compound & space group & case & method & remark & result \\
\hline
3C-SiC & F-43m & F on C's site, 3C polytype, charge +2, spin 1/2, about C3v symmetry, nucleus: Si with 1 F at 1.82 Å and 3 C at 1.83 Å, 3.54 Å from the atom with the most spin & HSE06 & probably depends on the cell's size & net spin on the atom (in its Voronoi cell) 0.035 electrons; net s spin on the atom (in its PAW sphere) 0.001 electrons; net p spin on the atom (in its PAW sphere) 0.016 electrons; net d spin on the atom (in its PAW sphere) 0.001 electrons \\
diamond cubic Si & Fd$\bar{3}$m, No. 227 & B$_{Si}$–Si$_{i}$ pair, charge 0, spin 1/2, about Cs symmetry, nucleus: Si with 1 B at 1.98 Å and 3 Si at 2.36 to 2.53 Å, part of the defect, 1.98 Å from the atom with the most spin & HSE06 & this charge is never the stable one & net spin on the atom (in its Voronoi cell) 0.049 electrons; net s spin on the atom (in its PAW sphere) 0.004 electrons; net p spin on the atom (in its PAW sphere) 0.023 electrons; net d spin on the atom (in its PAW sphere) 0.009 electrons \\
m-HfO$_{2}$ & - & point defect Co$_{i}$, charge +3, spin 1, about Ci symmetry, nucleus: Hf with 7 O at 2.01 to 2.30 Å, 4.72 Å from the atom with the most spin, mean of 2 alike & DD-PBE0 on HSE06 geometries & - & net spin on the atom (in its Voronoi cell) 0.002 electrons \\
β-Si$_{3}$N$_{4}$ & - & point defect Sb$_{Si}$, charge 0, spin 1/2, about Cs symmetry, nucleus: Si with 4 N at 1.67 to 1.74 Å, 3.07 Å from the atom with the most spin, mean of 2 alike & HSE06 & this charge is never the stable one & net spin on the atom (in its Voronoi cell) 0.015 electrons; net s spin on the atom (in its PAW sphere) 0.001 electrons; net p spin on the atom (in its PAW sphere) 0.004 electrons; net d spin on the atom (in its PAW sphere) 0.006 electrons \\
zinc-blende SiGe & - & V$_{Ge}$–F$_{i}$ pair, an ordered alloy, charge -1, spin 1, about Cs symmetry, nucleus: Si with 4 Ge at 2.39 to 2.40 Å, 2.39 Å from the atom with the most spin, mean of 2 alike & PBEsol on HSE06 geometries & - & net spin on the atom (in its Voronoi cell) 0.037 electrons \\
α-quartz SiO$_{2}$ & - & C$_{O}$–P$_{Si}$ pair, charge 0, spin 1/2, about C1 symmetry, nucleus: Si with 3 O at 1.62 to 1.63 Å and 1 C at 1.77 Å, 1.77 Å from the atom with the most spin & PBEsol on HSE06 geometries & - & net spin on the atom (in its Voronoi cell) 0.024 electrons \\
C & Fd$\bar{3}$m, No. 227 & point defect V$_{C}$, charge +1, spin 1/2, about C2v symmetry, nucleus: C with 3 C at 1.49 Å, 2.72 Å from the atom with the most spin, mean of 2 alike & r2SCAN on HSE06 geometries & - & net spin on the atom (in its Voronoi cell) -0.131 electrons \\
Si$_{2}$N$_{2}$O & Cmc2$_{1}$, No. 36 & point defect Ge$_{Si}$, charge -1, spin 1/2, about C1 symmetry, nucleus: Si with 1 O at 1.63 Å and 3 N at 1.69 to 1.74 Å, 3.1 Å from the atom with the most spin & DD-PBE0 on HSE06 geometries & this charge is never the stable one & net spin on the atom (in its Voronoi cell) 0.007 electrons \\